Simulation summary

[HSE06] OsPr3O7 (#63) (remark: 4f moments left out): maximum on-site magnetic moment = 1.41 μ_B, spontaneous magnetization = 0.00 T, min(E_non-FM) − EFM = -36 meV per magnetic atom
[r2SCAN+rVV10] InAuMg2Te4 (110) (#121): surface energy per unit area = 0.4 J m-2
[r2SCAN+rVV10] InSiS3 (P1): magnetization M = 0.0 Bohr magnetons per atom
[the study of adsorption in HSE06+D4 (starting from r2SCAN's structures)] InHg2CuS4 (110) (#31) (remark: at this coverage): ΔE_H* (HSE06+D4) = 1.32 eV
[r²SCAN] PdNbSi (001) (#62): work function = 4.2 eV
[r2SCAN+rVV10] Ba2BiTaO6 (C2/m), (111) surface: ionization potential = 5.7 eV
[r²SCAN] barium monosilicide (010) (#63) (remark: on (010), next to Ba and Si, at a higher saddle than the lowest, with the bond at 2.10 Å): r2SCAN transition-state energy for N2 dissociation = 0.765 eV
[RPBE] Hf4InN3 (0001) (#194): hydrogen adsorption energy calculated with the RPBE functional = -1.18 eV, *OH adsorption energy ΔE from RPBE = -2.02 eV, energy of adsorption of H minus that of OH using the Hammer–Hansen–Nørskov revised PBE (RPBE) functional = 0.84 eV
[HSE06] WMgSrBaO6 (#216): calculated band gap = 4.4 eV
[r2SCAN+rVV10] PbSbO2I (001) (#107): surface energy per unit area = 0.4 J m-2
[r2SCAN+rVV10] Al3Ca3N5 (#2): shear modulus G = 66 GPa, elastic modulus = 168 GPa
[r2SCANh] ScGa7Nb8O32 (Cm): calculated band gap with SOC = 4.89 eV, crystal density = 4.95 g/cc, ΔE vs. competing phases = 8 meV atom⁻¹